First-principles data

formula & functional & remark & result \\
\hline
NiAl(110) on Al-ended Ta2AlC(0001) (211 MAX structure) & r2SCAN+rVV10 & - & work of interfacial separation per unit area 3.25 J/m^2; W_adh (upper limit 2 × metal surface energy) 3.25 J/m^2; film–substrate separation 2.20 angstrom \\
AuSn(10-10) (P6₃/mmc) on a CdS(110) (F-43m) substrate & r2SCAN+rVV10 & this method failed a lab check: work of separation & interface separation energy 0.96 J/m^2 \\
Ni(111) (Fm-3m) on a CuAl(001) (C2/m) substrate & r2SCAN+rVV10 & - & interface separation energy 3.62 J/m^2; minimum interfacial distance 2.33 angstrom; contact potential Vc 1.10 eV \\
P6/mmm LaCu2(10-10) on Pnma Ru2Si(001) & r2SCAN+rVV10 & - & interface separation energy 3.37 J/m^2; minimum interfacial distance 2.36 angstrom; contact potential Vc -0.64 eV \\